Simulation summary

Task: estimate the DFT (PBEsol) result for the band of the torsion of OH bonded to Si (one mode per cell) at the reacting site after the step O-HfCl3* + iPrOH → O-HfCl2(OiPr)* + HCl (earlier: HfCl4 binds at O-H and loses Cl as HCl) on alpha-cristobalite SiO<sub>2</sub> (101) surface carrying 4.9 × 10¹⁴ single silanols/cm² (1.6 nm² cell) (remark: not checked against measurements; another conformer than in r2SCAN+rVV10; the product may have lower forms).
Answer: infrared intensity (per cell, field normal to the surface) 4.7 km/mol